At the DFT-PBE level, Fe2Co2N (space group No. 123) ((001) in-plane biaxial strain of -0.8%) shows a unit-cell parameter a of 3.756 Å, a c-axis length of 3.703 Å, a density ρ of 7.741 g/cc, an average nearest-neighbor distance of 2.019 Å, a minimum first-shell coordination distance d_min of N of 1.852 Å and a longest N bond length in the first coordination shell of 1.878 Å. According to DFT (LDA), Na3Hg (space group No. 225) (pressure: 4.5 GPa) has a mean atomic volume of 21 Å³ per atom.